First-principles data

compound & space group & functional & CIE L* & CIELAB red-green coordinate a* & b* value & CIE 1976 a,b chroma \\
\hline
Zr$_{10}$AuBi$_6$ & P-31m & DFT-r2SCAN & 75 & 0.00 & 5 & 5 \\
Pd$_5$AlSi & P4/mmm & DFT-r2SCAN & 84 & -2 & 2 & 3 \\